With PBEsol, we obtain for SnHf2GeO8 (space group P2) a mixing energy relative to SnGe3O8 and SnHf3O8 in the P2 structure of 13.58 meV atom⁻¹.